{"compound": "VSn₂S₆", "space_group": "No. 148", "system": "nanosheet, 2-layer slab", "method": "rVV10", "E_vac − E_F [eV]": 6.20}
{"compound": "Hf₂TaS₃Se₃", "space_group": "No. 146", "system": "nanosheet, thickness 1 layer", "method": "r2SCAN+D3(BJ)", "remark": "doubtful", "E_vac − E_F [eV]": 5.01}
{"compound": "CaCuAs(101̄0) slab", "space_group": "No. 189", "system": "17.5 Å thick", "method": "r²SCAN", "remark": "doubtful", "E_vac − E_F [eV]": 2.37}
{"compound": "Y₄CuZn₂Ga(112̄0) slab", "space_group": "No. 166", "system": "12.4 Å thick", "method": "HSE06", "E_vac − E_F [eV]": 3.56}
{"compound": "Pt5Cu6Zn", "space_group": "Immm", "system": "(001) surface, 17.1 Å film", "method": "vdW-DF3-opt2", "E_vac − E_F [eV]": 5.50}
{"compound": "ScIBr", "space_group": "P21/m", "system": "sheet, 4 layers", "method": "r²SCAN", "E_vac − E_F [eV]": 3.26}
{"compound": "Pd₃Ge₄(112̄0) slab", "space_group": "No. 166", "system": "7.9 Å thick", "method": "LDA", "E_vac − E_F [eV]": 4.75}
{"compound": "In₅Te₂SeS₂(112̄0) slab", "space_group": "No. 166", "system": "8.3 Å thick", "method": "r2SCAN+SOC", "E_vac − E_F [eV]": 4.36}
{"compound": "Cr3NAs", "space_group": "I4/mcm", "system": "(100) surface, 10.5 Å film", "method": "r²SCAN", "remark": "doubtful: the cells may be in different spin or electronic states, so their differences needn't come from the stated change", "E_vac − E_F [eV]": 3.17}
{"compound": "Mg₂LaZn₂(100) slab", "space_group": "No. 139", "system": "4.3 Å thick", "method": "PBEsol", "E_vac − E_F [eV]": 3.51}
{"compound": "La3Co", "space_group": "Pnma", "system": "(001) surface, 6.5 Å film", "method": "HSE06", "E_vac − E_F [eV]": 2.50}
{"compound": "Sb₂SSeTe", "system": "Pb_Sb center (site 4 of 6) in a sheet, 1 out of 18", "method": "optB86b-vdW", "remark": "doubtful: the cells may differ in a second way, such as a distortion that only some of them made, so their differences needn't come from the stated change", "E_vac − E_F [eV]": 5.75}
{"compound": "Hf2ZrTiN2", "space_group": "Amm2", "system": "(010) surface, 15.0 Å film", "method": "r2SCAN+SOC", "E_vac − E_F [eV]": 3.65}
{"compound": "V3Cu", "space_group": "Cmmm", "system": "(010) surface, 3.9 Å film", "method": "r²SCAN", "E_vac − E_F [eV]": 4.28}
{"compound": "Co₂B(100) slab", "space_group": "No. 140", "system": "4.9 Å thick", "method": "r²SCAN", "remark": "doubtful", "E_vac − E_F [eV]": 3.98}
{"compound": "NiAuSnSb", "system": "(112̄0)-oriented slab, ~10 Å thick, indexed on the ordered crystal's axes", "method": "LDA", "E_vac − E_F [eV]": 4.80}
{"compound": "HfNbMnCo(110) slab", "space_group": "No. 216", "system": "6.5 Å thick", "method": "HSE06", "E_vac − E_F [eV]": 4.12}
{"compound": "Fe₃Pt₄Ni₂(001) slab", "space_group": "No. 12", "system": "7.6 Å thick", "method": "HSE12s", "E_vac − E_F [eV]": 4.04}
{"compound": "Ta₄SiSe₈(001) slab", "space_group": "No. 216", "system": "5.2 Å thick", "method": "r²SCAN", "E_vac − E_F [eV]": 4.65}
{"compound": "CaAu₂GaGe(100) slab", "space_group": "No. 129", "system": "6.4 Å thick", "method": "PBEsol", "E_vac − E_F [eV]": 4.03}
{"compound": "Ti₂GaN(112̄0) slab", "space_group": "No. 160", "system": "7.4 Å thick", "method": "HISS", "E_vac − E_F [eV]": 3.18}
{"compound": "UTcC₂(001) slab", "space_group": "No. 62", "system": "16.4 Å thick", "method": "r²SCAN", "E_vac − E_F [eV]": 4.70}
{"compound": "LaRu₂GeSi(100) slab", "space_group": "No. 107", "system": "4.2 Å thick", "method": "HSE06", "E_vac − E_F [eV]": 4.05}
{"compound": "RhSn", "space_group": "P63/mmc", "system": "(11-20) surface, 7.8 Å film", "method": "r2SCAN+SOC", "E_vac − E_F [eV]": 4.42}